Computed values

DFT (PBEsol) gives the (110) surface of CdCN2 in I-42d (10.3 Å film) an average nearest-neighbor distance of 1.452 Å, a separation of the film's two opposite outermost atomic planes of 8.544 Å and a separation of the closest pair of atoms of 1.204 Å.
DFT (PBEsol) gives TiCoAl in Cmcm a density of states N(E) averaged over approximately E_F ± 0.2 eV of 0.699 states/eV per atom, a modulus of rigidity (Hill average) of 82.17 GPa, a Young's modulus (Voigt–Reuss–Hill average) of 209.7 GPa, a ν_H of 0.276, an isotropic aggregate V_P of 6.909 km s⁻¹ and a transverse wave speed c_T in a polycrystalline solid of 3.842 km s⁻¹.
r²SCAN+rVV10 gives Zr4CuN2 in P21/m a density of states N(E) averaged over approximately E_F ± 0.4 eV of 0.461 states/eV per atom.
HSE06 hybrid DFT gives BaAgSeF (100) in P4/nmm (4.3 Å thick layer) a computed minimum direct band gap of 2.088 eV.